First-principles data

1. Y₂FeGa₆ [No. 225]: HSE theoretical VBM–CBM gap 0.0 eV
2. (100)-oriented Y₂GaSi₂ surface [No. 71], film thickness 4.0 Å: HISS theoretical VBM–CBM gap 0.0 eV
3. (001)-oriented NiCuTe surface [No. 129], film thickness 17.3 Å: HSE03 theoretical VBM–CBM gap 0.0 eV
4. Sr₂RhH₅ [No. 107]: PBEsol+DMFT theoretical VBM–CBM gap 0.6 eV